DFT results

With PBEsol, we obtain for theta-phase CuAl2, (101)[010] symmetric tilt GB, P on Cu site (one solute per 0.92 nm² of boundary area) (remark: not checked against measurements; a lower structure of the clean boundary exists; the solute relaxes over 1 Å off that site) an energy change on moving the solute from a substitutional site in bulk CuAl2 to the most stable segregation site of 0.23 eV.